{"formula": "monoclinic Hf₂Zr₂VSe₁₀", "sg": "C2/m, no. 12", "xc": "SOGGA", "remark": "doubtful: it includes the strain energy of another functional's geometry", "formation energy from the elements [eV/atom]": -1.14}
{"formula": "rhombohedral LuCuO₃", "sg": "R-3c, no. 167", "xc": "SevenNet-0 (machine-learned potential)", "formation energy from the elements [eV/atom]": -1.98}
{"formula": "rhombohedral GeRhTe₃", "sg": "R-3, no. 148", "case": "sheet, 1 layer", "xc": "DFT-r2SCAN", "remark": "doubtful: it includes the strain energy of another functional's geometry", "formation energy from the elements [eV/atom]": -0.29}
{"formula": "monoclinic MgMn₂Cl₆", "sg": "C2/m, no. 12", "case": "sheet, 1 layer", "xc": "DFT (LDA)", "remark": "not the ground state; doubtful: it includes the strain energy of another functional's geometry", "formation energy from the elements [eV/atom]": -1.46}
{"formula": "monoclinic Y₃Ag₈", "sg": "C2/m, no. 12", "xc": "DFT-HSE06", "remark": "doubtful: it includes the strain energy of another functional's geometry", "formation energy from the elements [eV/atom]": -0.23}
{"formula": "trigonal Hf₂Ta₂CN₃", "sg": "P-3m1, no. 164", "xc": "AM05", "remark": "doubtful: it includes the strain energy of another functional's geometry", "formation energy from the elements [eV/atom]": -1.51}
{"formula": "Mg2Y2Cu", "sg": "Ibam", "xc": "DFT (LDA)", "remark": "doubtful: it includes the strain energy of another functional's geometry", "formation energy from the elements [eV/atom]": -0.08}
{"formula": "orthorhombic Cu₆SbAsSe₈", "sg": "Amm2, no. 38", "xc": "DFT-PBEsol", "formation energy from the elements [eV/atom]": -0.09}